First-principles data

Q: What does PBE+U give for CoZnO₂ in P3m1 (FM state)?
A: The magnetic moment per atom is 0.75 μB/atom.

Q: What does PBEsol give for FeAg in P4/mmm (at the lattice parameters of FePt)?
A: The magnetic moment per atom is 1.41 μB/atom.